DFT results

Crystal, Space group, Case, Theory, Remark, Result
HfZrO4, Cmmm, Re on Hf's site, HSE06, "spin-orbit coupling matters here, and is left out; less sure for a partly filled d or f shell; the host's gap may be too narrow", triple donor level (3+/2+) above Ev 1.65 eV; triple donor level (3+/2+) below Ec 3.71 eV; double donor level (2+/+) above Ev 2.19 eV; double donor level (2+/+) below Ec 3.17 eV; donor level (+/0) above Ev 2.52 eV; donor level (+/0) below Ec 2.84 eV
magnesium oxide (MgO), -, "Ga-Ti pair (Ga_{Mg}–Ti_{Mg}), ground-state configuration in each charge state", r2SCAN, the pair may not be bound; not checked against measurements, "double donor level (2+/+) above Ev 3.81 eV; shift per unit pressure of the (+2/+1) defect level measured from the valence band edge, ET − EV 0 meV/GPa; pressure coefficient of the energy separation from the (+2/+1) level up to the CBM 61 meV/GPa"
MgAl2O4 spinel, Fd-3m, Mn on Al's site, HSE06, less sure for a partly filled d or f shell; the host's gap may be too narrow; this method missed its lab check, donor level (+/0) above Ev 2.83 eV; donor level (+/0) below Ec 4.35 eV; acceptor level (0/−) above Ev 4.15 eV; acceptor level (0/−) below Ec 3.04 eV
cristobalite-like GeSe2, No. 122, Pd at an interstitial site (Pd_{i}), DD-RSH-CAM, a lower state may be missing; less sure for a partly filled d or f shell; this method missed its lab check, donor level (+/0) above Ev 1.54 eV; donor level (+/0) below Ec 1.31 eV
Si2CN4, No. 41, Zn substitutional on C (Zn_{C}), HSE06, the host's gap may be too narrow, double acceptor level (−/2−) above Ev 2.96 eV; double acceptor level (−/2−) below Ec 2.82 eV
monoclinic HfO2, P21/c, "Zr on Hf's site next to interstitial Cu, in its lowest form at each charge", r2SCAN, not checked against measurements, "transition level (+/−) above Ev 3.92 eV; shift per unit pressure of the (+1/-1) defect level measured from the valence band edge, ET − EV 21 meV/GPa; pressure coefficient of the energy separation from the (+1/-1) level up to the CBM -16 meV/GPa"
rutile GeO2, P42/mnm, "Nb on Ge's site, in its lowest form at each charge", DD-r²SCAN, not checked against measurements, "donor level (+/0) above Ev 3.44 eV; shift per unit pressure of the (+1/0) defect level measured from the valence band edge, ET − EV 5 meV/GPa; pressure coefficient of the energy separation from the (+1/0) level up to the CBM 47 meV/GPa"
3C-SiC, No. 216, "Ag substitutional on Si (Ag_{Si}), ground-state configuration in each charge state", HSE06, the spin is unsure; not checked against measurements, "acceptor level (0/−) above Ev 1.62 eV; shift per unit pressure of the (0/-1) defect level measured from the valence band edge, ET − EV 3 meV/GPa; pressure coefficient of the energy separation from the (0/-1) level up to the CBM -6 meV/GPa"
α-quartz SiO2, P3221, "Al on Si's site next to As on Si's site, net spin 1 μB at charge -1 and 0 μB at charge -2", HSE06, one charge is never the lowest (negative U); the pair isn't bound at some charges, double acceptor level (−/2−) above Ev 5.41 eV; double acceptor level (−/2−) below Ec 2.41 eV
wurtzite AlN, P63mc, "As on Al's site, net spin 0 μB at charge 0 and 1 μB at charge -1", HISS, one charge is never the lowest (negative U); this method missed its lab check, acceptor level (0/−) above Ev 5.19 eV; acceptor level (0/−) below Ec 1.42 eV
α-Al2O3, R-3c, "interstitial Al, net spin 1 μB at charge +2 and 0 μB at charge +1", HISS, one charge is never the lowest (negative U); this method missed its lab check, double donor level (2+/+) above Ev 6.93 eV; double donor level (2+/+) below Ec 2.52 eV
zinc indium gallium oxide (ZnInGaO4), No. 160, Au at an interstitial site (Au_{i}), DD-RSH-CAM + a hydrogenic model with r²SCAN's band mass, "a lower state may be missing; spin-orbit coupling matters here, and is left out; less sure for a partly filled d or f shell; the host's gap may be too wide; this method missed its lab check", donor level (+/0) above Ev 4.46 eV; donor level (+/0) below Ec 0.03 eV
Ge, -, "P–vacancy pair (E center) (P_{Ge}–V_{Ge}), ground-state configuration in each charge state", DD-r²SCAN, the spin is unsure, "acceptor level (0/−) above Ev 0.14 eV; shift per unit pressure of the (0/-1) defect level measured from the valence band edge, ET − EV 0 meV/GPa; pressure coefficient of the energy separation from the (0/-1) level up to the CBM 48 meV/GPa"
Zn4SeS3, P-43m, "B on Zn's site, an ordered alloy", r²SCAN with HSE06 band edges, the host's gap may be too narrow; this method missed its lab check, transition level (+/−) above Ev 2.88 eV; transition level (+/−) below Ec 0.15 eV
h-BN, No. 194, "Al substitutional on B (Al_{B}), total magnetic moment 1 μB for q = -1 and 0 μB for q = -2", r2SCAN, one charge is never the lowest (negative U); this method missed its lab check, double acceptor level (−/2−) above Ev 4.61 eV; double acceptor level (−/2−) below Ec 0.17 eV
an extra Be atom in organosilicate glass (SiCOH) with CH2 as a quarter of its bridges, -, mean over cells' lowest sites, r2SCAN, not checked against measurements; the glass is a bond-switching model, transition level (2+/0) above Ev 2.09 eV